DFT results

initially bare W(110), then modified (added O: 14.2 per nm²), recoil ejection of O from the surface, kick along the outward normal to the O atom, which has 3 O-W bonds to the surface and is outermost, 0.85 nm² cell at 0 K, one trajectory after a recoil of 7.217 eV
functional: r2SCAN molecular dynamics
force pulling the O back (at 6.04 fs): 5.84 eV/Å
force pulling the O back (at 13.99 fs): 5.28 eV/Å
force pulling the O back (at 26.02 fs): 1.65 eV/Å
force pulling the O back (at 43.04 fs): 0.57 eV/Å
force pulling the O back (at 64.04 fs): 0.13 eV/Å